BaCaSn2O6 in Fm-3m was studied in rigid-ion Morse (force field), where its longitudinal sound velocity v$_l$ (polycrystalline) equals 6.687 km/s, its isotropic aggregate V$_S$ equals 3.860 km/s and its Θ$_D$ (elastic) equals 535.5 K.
Within HSE06@PBE, a 2D form of In6TeSSe4 (uniaxial strain of +3.2% in the sheet plane, transverse to the shortest primitive vector) is found to have a calculated E$_{gap}$ of 1.92 eV.
Within HSE06, a two-dimensional (2D) nanosheet of aluminum nitride (biaxial in-plane strain ε = -0.8%) is found to have an electron affinity χ of 2.07 eV.
Within vdW-DF-cx, trigonal CrLiTe$_2$ in P$\bar{3}$m1, trigonal is found to have a magnetic moment of 0.75 μB per atom.
tetragonal MnAg$_2$GeTe$_4$ in I$\bar{4}$2m, tetragonal was studied in GGA-PBEsol (remark: not the ground state), where its density of states within about 0.2 eV of the Fermi energy equals 0.368 states/eV per atom, its spin polarization ratio near the Fermi energy equals 25.72 % and its largest single-site spin moment (m$_{max}$) equals 3.950 μB.
Within WC, rhombohedral Al$_3$ScZn$_2$O$_8$ in R$\bar{3}$m, rhombohedral (-0.8% equibiaxial strain in (0001)) is found to have a strain energy per atom of 1.528 meV/atom and a half-trace of the in-plane stress tensor (compression negative) of -3.077 GPa.
hexagonal molybdenum mononitride in P6$_3$mc, hexagonal was studied in GGA-PBEsol, where its mass per unit volume equals 7.940 g cm⁻³, its average nearest-neighbor distance ⟨d$_{NN}$⟩ equals 1.967 Å, its lattice parameter along the a axis equals 2.927 Å, its c equals 6.199 Å and its shortest distance between molybdenum and a neighbouring atom equals 1.967 Å. When MoN (hexagonal) is measured, the density is 9.18 g/cm³ (theoretical (full) density).
Within GGA-PBEsol, rhombohedral Ga$_2$In$_3$P$_3$As$_2$ in R3m, rhombohedral (under an applied pressure of 3 GPa) is found to have a lattice parameter along the a axis of 4.035 Å, a c of 49.67 Å, a mass per unit volume of 5.169 g cm⁻³, an average nearest-neighbor distance ⟨d$_{NN}$⟩ of 2.455 Å, a shortest center-to-vertex distance in the In coordination polyhedron of 2.492 Å and a longest In bond length in the first coordination shell of 2.537 Å.
SnGe in P63mc was studied in r²SCAN, where its mean atomic volume equals 28.7 Å³/atom.
tetragonal ordered Sc$_{0.5}$In$_{0.5}$N in P4/mmm, tetragonal was studied in GGA-PBEsol, where its incompressibility equals 194 GPa.
In2GaAlSb4 in R3m was studied in MACE-MPA-0 (machine-learned potential), where its frequency of the lowest Γ-point optical mode (negative values denote imaginary frequencies) equals 30.71 cm-1.
Sr2HfPbO6 in I4/m (on the lattice of Sr2HfSnO6) was studied in GGA-PBE (remark: doubtful), where its harmonic mean of the directional hole effective masses equals 1.409 mₑ.